Computed values

Formula & Space group & System & Method & Remark & Electron band mass [m₀] \\
\hline
B2CSe & - & two-dimensional crystal & LDA & - & 0.42 \\
HgSbS3 & - & two-dimensional crystal & GLLB-SC & - & 0.48 \\
Mg2CdZnO4 & Pm & - & WC & - & 0.24 \\
Hf4Si3GeO16 & P-43m, no. 215 & - & PBE & - & 0.69 \\
BaPbTi2O6 & I4mm & - & PBE & doubtful & 0.86 \\
Ge3SnSi2N8 & Pm & - & r2SCAN & - & 0.31 \\
La4Sc3InO12 & P-1, no. 2 & - & PBEsol & - & 1.88 \\
K6MnCl8 & Fm-3m & - & PBEsol & doubtful & 8.66 \\